Simulation summary

PET-MAD-S 1.6 (machine-learned potential) predicts that CdIn$_{4}$Sb$_{4}$Se (#160) (remark: without LO-TO splitting) has a top optical phonon of 196 cm⁻¹. MACE-MPA-0 (machine-learned potential) gives In$_{4}$GaAs$_{3}$Sb$_{2}$ (#44) an energy of formation of 0.00 eV per atom. LDA gives Sr$_{4}$Ni$_{3}$PdIn$_{4}$ (#6) (remark: doubtful: it includes the strain energy of another functional's geometry) an energy of formation of -0.31 eV per atom. HSE06 predicts that Magnéli phase V$_{8}$O$_{15}$ (+2.25% strain applied along the [010] axis) has a largest spin moment on one atom of 1.420 μB.